With r²SCAN on HSE06 geometries, we obtain for a P–Ti defect pair (P_Si–Ti_Si) in 4H-SiC (4H polytype, charge 0, spin 1/2, on the quasi-cubic site of Si and the quasi-cubic site of Si, about C1 symmetry) a total net spin on carbon atoms of 0.11 electrons, a total net spin on phosphorus atoms of 0.02 electrons, a total net spin on silicon atoms of 0.15 electrons and a total net spin on titanium atoms of 0.72 electrons. With DD-PBE0 on HSE06 geometries, we obtain for a C–C defect pair (C_O–C_O) in HfZrO₄ (Pc) (polar orthorhombic phase, Hf and Zr in alternate (001) planes, charge +1, spin 1/2, on the O site with 2 Hf and 2 Zr at a mean 2.19 Å and the O site with 2 Hf and 2 Zr at a mean 2.19 Å, about C1 symmetry) (remark: this charge is never the stable one) a total net spin on carbon atoms of 0.51 electrons, a total net spin on hafnium atoms of 0.03 electrons, a total net spin on oxygen atoms of 0.19 electrons and a total net spin on zirconium atoms of 0.27 electrons. With r²SCAN on HSE06 geometries, we obtain for a C–N defect pair (C_Ge–N_Ge) in Ge-I (at the measured lattice, charge -2, spin 1/2, about C1 symmetry) (remark: probably depends on the cell's size) a total net spin on carbon atoms of 0.00 electrons, a total net spin on germanium atoms of 1.00 electrons and a total net spin on nitrogen atoms of 0.00 electrons. With HSE06 hybrid DFT, we obtain for a C–S defect pair (C_Si–S_O) in low quartz (SiO₂) (charge -1, spin 1/2, about C1 symmetry) (remark: a lower, rearranged state exists) a total net spin on carbon atoms of 0.65 electrons, a total net spin on oxygen atoms of 0.31 electrons, a total net spin on sulfur atoms of 0.00 electrons and a total net spin on silicon atoms of 0.03 electrons.